First-principles data

Co2 Cu5 Ni5 (space group C2/m)
functional: EAM (force field)
remark: without LO-TO splitting
top zone-centre optical mode: 304 1/cm

ordered In0.25Ga0.75TlSe2 (space group P3m1)
functional: MACE-MPA-0+D3(BJ) (machine-learned potential)
remark: without LO-TO splitting
top zone-centre optical mode: 250 1/cm

CoPtAl6 (space group R3m)
functional: EAM (force field)
remark: doubtful: it relaxed to a cell whose proportions differ from the given one's by over 8%; without LO-TO splitting
top zone-centre optical mode: 296 1/cm

Fe1 N1 Ti1 (space group P4/nmm)
functional: PBEsol
remark: without LO-TO splitting
top zone-centre optical mode: 609 1/cm

distorted-rutile niobium dioxide (space group I4_1/a), sheared by +1.2% between the [001] and [110] axes
functional: PBEsol
remark: without LO-TO splitting
top zone-centre optical mode: 748 1/cm

nickeline (NiAs) (space group P63/mmc), +2.25% biaxial strain in the (0001) plane, other dimensions held
functional: PBEsol
remark: without LO-TO splitting
top zone-centre optical mode: 291 1/cm

Ag3 Hf1 S4 Tl1 (space group P-43m)
functional: BLYP
remark: without LO-TO splitting
top zone-centre optical mode: 365 1/cm

Al2 B2 Cu2 Ni1 (space group Cmmm)
functional: SevenNet-l3i5 (machine-learned potential)
remark: without LO-TO splitting
top zone-centre optical mode: 943 1/cm

Au1 Pd1 Si4 (space group P4/mmm)
functional: PET-OMat-S (machine-learned potential)
remark: without LO-TO splitting
top zone-centre optical mode: 324 1/cm

Hf1 Mg3 Ni6 Ti2 (space group Cmmm)
functional: MACE-MPA-0 (machine-learned potential)
remark: without LO-TO splitting
top zone-centre optical mode: 263 1/cm

Co1 Si2 V5 (space group P-4m2)
functional: PET-OMat-S (machine-learned potential)
remark: without LO-TO splitting
top zone-centre optical mode: 380 1/cm

CaCd2P2 (space group P-3m1), +2% biaxial strain in the (0001) plane, other dimensions held
functional: PBEsol
remark: without LO-TO splitting
top zone-centre optical mode: 244 1/cm

Ca2Cu2CoO2S2 (space group I4/mmm)
functional: MACE-MPA-0 (machine-learned potential)
remark: doubtful: it relaxed to a cell whose proportions differ from the given one's by over 8%; without LO-TO splitting
top zone-centre optical mode: 537 1/cm

Al1 Au6 Zr1 (space group P4/mmm)
functional: HSE06
remark: without LO-TO splitting
top zone-centre optical mode: 184 1/cm

B2 Ga2 N5 Sc1 (space group R3m)
functional: PET-MAD-S 1.6 (machine-learned potential)
remark: without LO-TO splitting
top zone-centre optical mode: 1189 1/cm

MgZn5Te6 (space group P3m1)
functional: MACE-MPA-0 (machine-learned potential)
remark: without LO-TO splitting
top zone-centre optical mode: 260 1/cm

ordered AlP0.25As0.75 (space group Amm2)
functional: WC
remark: without LO-TO splitting
top zone-centre optical mode: 400 1/cm

ordered HgTe0.375Se0.625 (space group Cm)
functional: r²SCAN+rVV10
remark: without LO-TO splitting
top zone-centre optical mode: 239 1/cm

Co1 Ni4 Sn3 Y2 (space group P-4m2)
functional: PET-OMat-S (machine-learned potential)
remark: without LO-TO splitting
top zone-centre optical mode: 252 1/cm

Ag1 Al1 Y1 (space group Imm2)
functional: PET-OMat-S (machine-learned potential)
remark: without LO-TO splitting
top zone-centre optical mode: 295 1/cm

Ba1 Pb1 Sr1 (space group P4/nmm)
functional: HSE06
remark: without LO-TO splitting
top zone-centre optical mode: 131 1/cm

Pd5Li2Sb (space group I4/mmm)
functional: PBEsol
remark: without LO-TO splitting
top zone-centre optical mode: 440 1/cm

Rh1 S2 Tl1 (space group R3m)
functional: PBEsol
remark: without LO-TO splitting
top zone-centre optical mode: 309 1/cm

Au2 Pt7 (space group P-31m)
functional: LDA
remark: without LO-TO splitting
top zone-centre optical mode: 178 1/cm